[r²SCAN] BiInO₂ (space group No. 194): volume per atom = 16.8 Å3/atom
[DFT-LDA] Fe (space group R-3m), (0001) surface, 19.3 Å film: work function = 5.52 eV; vs experiment: Fe (Im-3m): work function = 4.4 eV (photoelectric)
[GGA-PBEsol] cubic perovskite strontium ferrate(IV) (space group No. 221), Ir_Sr defect, substituted fraction x = 1/8: substitution energy E_sub = 8.39 eV
[GGA-PBEsol] Ba₃Sn₂Zn₂ (space group No. 12): density of states within about 0.4 eV of the Fermi energy = 0.671 states/eV per atom
[GGA-PBEsol] BaNiGe (space group Cmce): ΔE_f = -0.51 eV/atom
[GGA-PBEsol] BaPdSr₃ (space group No. 36): volume per atom = 45.2 Å3/atom
[vdW-DF-cx] Pt5S4Se3Te3 (space group P3m1), neutral Te interstitial, 45-atom cell, from the pure elements (remark: doubtful: it includes the strain energy of another functional's geometry): E_form = 2.25 eV
[vdW-DF3-opt2] Sc3AgAl3Ge2 (space group P-62m): density of states within about 0.2 eV of the Fermi energy = 0.563 states/eV per atom
[r2SCAN+rVV10] AgSnY₂ (space group No. 123), Li_Ag defect, substituted fraction x = 1/8: density of states within about 0.4 eV of the Fermi energy = 0.702 states/eV per atom
[HSE] RbAuS2 (space group Cmcm), (100) surface, 8.5 Å film: calculated band gap = 1.43 eV
[HLE17] C₂PtTi₃ (space group No. 194), V_Ti[0] defect (3-fold site), calculated in a cell of 48 atoms: density of states within about 0.4 eV of the Fermi energy = 0.588 states/eV per atom
[HISS] ZnTa₂O₆ (zinc tantalate) (space group No. 136): calculated largest energy gap near the Fermi level = 5.285 eV, calculated energy gap between occupied and unoccupied states = 5.285 eV; vs experiment: ZnTa2O6 (Pbcn): band gap = 4.36 eV
[HSE] MoSeTe₃W, Mo_W[0] defect in a sheet, calculated in a cell of 36 atoms (remark: doubtful): E_vac − E_CBM = 3.86 eV
[PET-OMAD-S (machine-learned potential)] GaIr₄Sc₅ (space group No. 123) (remark: doubtful: the cell is unstable against strain in DFT): VRH shear modulus G = 47.97 GPa, VRH Young's modulus = 128.9 GPa, elastic constant C11 = 167.5 GPa, elastic constant C12 = 134.6 GPa, elastic constant C13 = 119.3 GPa, elastic constant C33 = 159.5 GPa
[GGA-PBEsol] PtNi6Zn2 (space group C2/m): wavenumber of the lowest-lying optical phonon at the Brillouin zone centre (negative if imaginary) = 95.92 cm⁻¹
[DFT-LDA] IrO₄Ru (space group No. 109): volume per atom = 10.2 Å3/atom
[GGA-PBEsol] BiGeNaTe₃(11-20) slab (space group No. 156), film thickness 10.8 Å: ionization potential = 4.59 eV
[SCAN] Bi₄GeSTe₆ (space group No. 164): calculated largest energy gap near the Fermi level = 0.481 eV, calculated energy gap between occupied and unoccupied states = 0.481 eV
[GGA-PBEsol] Fe₂Si (diiron silicide) (space group No. 189), (10-10) surface, film thickness 16.7 Å: density of states within about 0.2 eV of the Fermi energy = 0.818 states/eV per atom, spin polarisation in the vicinity of the Fermi level = -48.15 %, highest spin moment of any atom = 2.390 Bohr magnetons
[WC] PdNiSb (space group F-43m): density of states within about 0.2 eV of the Fermi energy = 0.655 states/eV per atom, mean Fermi speed = 6.543 10⁵ m/s
[GGA-PBEsol] B2 CdDy: lattice parameter a = 3.719 Å, mass density = 8.875 g/cm3, average distance from each atom to its closest neighbor = 3.221 Å, shortest nearest-neighbor distance = 3.221 Å; vs experiment: a = 3.716 Å (CsCl type, 298 K)
[PET-OMAD-S (machine-learned potential)] GaHfTiZn (space group No. 119): volume per atom = 16.3 Å3/atom
[GGA-PBEsol] Ga₂Sc₃Zn (space group No. 164): density of states within about 0.4 eV of the Fermi energy = 0.579 states/eV per atom
[vdW-DF-cx] Ta₂W₃(10-11) slab (space group No. 166), film thickness 15.0 Å (remark: doubtful: it includes the strain energy of another functional's geometry): E_surf = 4.06 J m⁻²